Calculated properties

Task: estimate the r²SCAN+rVV10 result for Ca-Hf co-doped wurtzite AlN with 25% Ca and 25% Hf on the cation sites (unstressed, disorder represented by a single Al24Ca12Hf12N48 quasirandom cell).
Answer: effective CN of N 3.3 and d_mean(N), bond length 1.975 Å

Task: estimate the r²SCAN+rVV10 result for rock salt AlN with Zn on 16.7% of the cation sites and Si on 16.7% of the cation sites (stress-free, one quasi-random Al32Zn8Si8N48 cell).
Answer: effective CN of N 5.7 and d_mean(N), bond length 2.014 Å